Calculated properties

| crystal | case | method | remark | result |
|---|---|---|---|---|
| a-SiO<sub>2</sub> on a-InGaZnO<sub>4</sub> (model 2) | In atom (bonded to 6 O at 2.07 to 2.38 Å; 3.4 Å from the defect's centre; 0.1 Å into the amorphous InGaZnO4 from the interface) at an O vacancy with added H and F (charge +2; 0.9 Å into the amorphous InGaZnO4 from the interface) in a stack | r2SCAN ΔSCF on HSE06 geometries | atoms' shifts narrowly missed their lab check; one small model of the interface | In 3d BE shift vs. the same atom without the defect 0.59 eV |
| a-In–Ga–Zn–O with cation ratio In:Ga:Zn = 3:1:1 | In atom (neighbours O at 2.12, 2.17, 2.19, 2.21 and 2.40 Å; H at 1.91 Å; nearest metal In at 3.12 Å; 1.91 Å from the defect) at an O vacancy holding two H (charge 0; as two H on metals; the missing O was bonded to 3 In and 1 Zn; nearest metals In at 2.1 Å, In at 2.1 Å, Zn at 2.3 Å, In at 2.5 Å and Zn at 2.9 Å) | HSE06 ΔSCF on r2SCAN geometries | not checked against measurements; a learned potential made the glass | In 3d chemical shift in binding energy, referenced to the average of all In sites in the defect-free film -0.01 eV |
| amorphous InGaO_x (In/Ga = 3/1) | In atom (neighbours O at 2.07, 2.11, 2.15, 2.18, 2.26 and 2.40 Å; nearest metal In at 3.16 Å; 3.19 Å from the defect) at interstitial H (charge +1; as a hydroxyl; nearest metals In at 2.5 Å, In at 2.7 Å, In at 2.9 Å, In at 3.2 Å and In at 3.3 Å) | LAK ΔSCF on r2SCAN geometries | not checked against measurements; a learned potential made the glass; without the cell's charged background, about 0.2 eV higher per unit of positive charge | In 3d chemical shift in binding energy, referenced to the average of all In sites in the defect-free film 0.10 eV |